DFT results

Crystal & Space group & Method & Mean bond length between the Cs site and its 6 nearest neighbours [Å] \\
\hline
Cs$_2$Rb$_2$AuBr$_2$Cl & P2/m, No. 10 & DFT-HSE06 & 3.567 \\
Cs6H4ClF & C2/m & DFT-HSE06 & 3.239 \\